We ran MS2 on a (010)-oriented surface of BRbSe3 (P2_1/c, #14) (18.4 Å film) (remark: doubtful: it includes the strain energy of another functional's geometry) and found that its surface energy is 0.11 J/m².

We ran PBE on a (10-10)-oriented surface of C2SiTa (P6_3mc, #186) (5.5 Å film) (remark: doubtful: it includes the strain energy of another functional's geometry) and found that its surface energy is 1.79 J/m².

When the (110) surface of TiCrN2 (P4/mmm) (4.2 Å film) is calculated with PBEsol, the surface energy is 1.35 J/m².

When the (11-20) surface of RbLaO2 (R-3m) (5.6 Å film) is calculated with PBE+D3 (remark: doubtful: it includes the strain energy of another functional's geometry), the surface energy is 1.09 J/m².